First-principles data

We ran HSE06@PBE on the (010) surface of Li2TaNbO6 [Amm2] (9.8 Å film) and found that its VBM depth below vacuum is 8.8 eV.

We ran MACE-MPA-0 (machine-learned potential) on Al substituting for Sn (site 1 of 3) in Sn3GeSi2N8 [Pm] (1 in 6) and found that its substitutional energy is -2.3 eV.

We ran PBEsol on a Sr3Fe2O5(010) slab [Immm, #71] (thickness t = 3.8 Å) and found that its work function Φ is 2.4 eV.

When Ba2SbVO6 [Fm-3m, #225] is calculated with PBEsol, the a is 8.085 Å, the ρ_calc is 6.829 g/cm^3, the mean nearest-neighbour (NN) spacing is 2.184 Å and the average distance between Ba and its 12 nearest neighbours is 2.858 Å.

When an iron palladium(11-20) slab [R-3m, #166] (thickness t = 5.4 Å) is calculated with PBEsol, the total magnetic moment per atom is 1.7 Bohr magnetons per atom.

We ran PBEsol on an ordered Sn0.5Si0.5O2(100) slab [Pmn21, #31] (thickness t = 7.4 Å) and found that its VBM depth below vacuum is 6.5 eV.

When a B20 nickel monosilicide(001) slab [P213, #198] (thickness t = 6.7 Å) is calculated with PBE, the DOS near EF (about ±0.2 eV) is 0.378 states/eV per atom.

We ran PBE on Co9Cu [Amm2] and found that its calculated band gap is 0.0 eV.